[transition-state theory on ωB97M-V//r²SCAN+rVV10] a-SiO₂ (4.1 OH/nm²), reaction Ru(chd)(CO)3 → Ru(chd)(CO)2* + CO (Ru(chd)(CO)3 = tricarbonyl(1,3-cyclohexadiene)ruthenium) at a full inhibitor layer of butylphosphonic acid (bound by BuPO3H2 + OH* → PC4H10O3* + H2O; 3.4 per nm²), less one molecule per cell,, 10 Pa gas pressure, 1.45 nm² cell (remark: not checked against measurements; from a constrained structure, not a true saddle; one patch of a glass that a learned potential made; the slab has a lower form; with estimated vibrations): log10 of the net rate per site in s⁻¹ at 150 °C, ignoring competing reactions = -12.5, log10 of the net rate per site in s⁻¹ at 250 °C, ignoring competing reactions = -10.1, log10 of the net rate per site in s⁻¹ at 350 °C, ignoring competing reactions = -8.5
[transition-state theory on rev-vdW-DF2//r²SCAN+rVV10] amorphous Si₃N₄ with 4.3×10¹⁴ cm⁻² NH₂ and 4.3×10¹⁴ cm⁻² NH, reaction N-H* + HfCp(NMe2)3 → N-Hf(C5H5)(NMe2)2* + HNMe2 (HfCp(NMe2)3 = (cyclopentadienyl)tris(dimethylamido)hafnium) at a full inhibitor layer of 1,2,4-triazole (bound by triazole + NH2* → C2H2N3* + NH3; 3.4 per nm²), less one molecule per cell,, 10 Pa gas pressure, 1.16 nm² cell (remark: not checked against measurements; a lower path may exist; an unconfirmed saddle; its edge-sharing tetrahedra may be unusually reactive; one patch of a glass that a learned potential made; the slab has a lower form; with estimated vibrations): log10 of the net rate per site in s⁻¹ at 150 °C, ignoring competing reactions = -13.4, log10 of the net rate per site in s⁻¹ at 250 °C, ignoring competing reactions = -11.9, log10 of the net rate per site in s⁻¹ at 350 °C, ignoring competing reactions = -10.9